DFT results

With DFT (r2SCAN), we obtain for phosphorus substituting for germanium with added hydrogen close to the interface between GeO2 and Ge(001) (3.6 Å into the Ge from interface 1) (remark: one site in one model; this method missed its lab check) a relaxed P-H bond length, charge 0 of 1.436 Å, an ωe of the P-H stretch, charge state 0 of 2173 cm^-1, an anharmonic ν(P-H), q = 0 of 2052 cm^-1, a harmonic vibrational frequency of the P-D stretch, charge 0 of 1561 cm^-1 and an anharmonic P–D stretching-mode wavenumber (q = 0) of 1499 cm^-1.